First-principles data

Formula & Symmetry & Case & Theory & Remark & Substitution energy [eV] \\
\hline
CdF₆MgRb₂ & Fm3̄m & point defect Zn_Cd, sublattice concentration 1/4 & r2SCAN & - & -0.26 \\
As₂Mg & I4₁22 & point defect Sc_Mg, sublattice concentration 1/8 & r2SCAN & - & -0.02 \\
Pb4Sn4Se3Te5 & Cm & Bi substituting for Pb (site 1 of 3), 1 in 8 & r²SCAN+rVV10+SOC & doubtful: it includes the strain energy of another functional's geometry & 0.87 \\
CoCrGe & P6₃/mmc & point defect As_Ge, sublattice concentration 1/12 & r2SCAN & doubtful & -0.07 \\
Bi₂Ga₂Sn & I4/mmm & point defect Ag_Bi, sublattice concentration 1/10 & MS-PBEl & doubtful: it includes the strain energy of another functional's geometry & 0.21 \\
Cu₃InSn₄Sr₂ & C222 & point defect Y_Sr, sublattice concentration 1/6 & PBEsol & - & 0.22 \\
Nb4C2SiGe & P-6m2 & N substituting for C, 1 in 8 & r2SCAN & - & -0.65 \\
Mg₃BN₃ & P4/mmm, tetragonal & Zn atom occupying a B lattice site, site fraction 1/8 & MACE-MPA-0 (machine-learned potential) & - & 2.21 \\
AuCo₂Te₄ & I4₁/amd & point defect Br_Te, sublattice concentration 1/16 & HSE06 & - & 0.13 \\
ordered Sn₀.₁₂₅Ge₀.₁₂₅Si₀.₇₅ & Pmm2 & point defect In_Ge, sublattice concentration 1/4 & r²SCAN+rVV10 & doubtful & 0.98 \\
Ba2YHfO6 & Fm-3m & Mo substituting for Hf, 1 in 4 & LDA & doubtful: it includes the strain energy of another functional's geometry & 0.02 \\
AgAlTe2 & I-42d & Bi substituting for Ag, 1 in 8 & r²SCAN+rVV10 & doubtful: it includes the strain energy of another functional's geometry & 1.92 \\
La3In4Ge & I4/mcm & Sn substituting for In, 1 in 16 & r²SCAN+SOC & - & -0.44 \\
Sn2Ge2S3Se5 & P3m1 & Al substituting for Sn (next to 6 Se), 1 in 6 & SevenNet-l3i5+D3(BJ) (machine-learned potential) & - & -0.89 \\
PdRb₂Se₂ & Immm & point defect Ba_Rb, sublattice concentration 1/16 & PBEsol & doubtful & -1.14 \\
AsHfPZr & P6₃mc & point defect Nb_Zr, sublattice concentration 1/8 & optB88-vdW & doubtful: it includes the strain energy of another functional's geometry & 1.46 \\